Simulation summary

Ga dangling bond (backed by three As) with Si in place of the Ga near the interface of Al2O3 on In0.5Ga0.5As(110), 1.1 Å deep in In0.5Ga0.5As, from interface 1 at its top (110) face bordering Al2O3 by DFT (r2SCAN) (remark: one site in one model; not checked against measurements) → passivation reaction energy (negative if exothermic) exchanging atoms with Si and α-Ga (Fermi level at mid-gap of In0.5Ga0.5As) 1.09 eV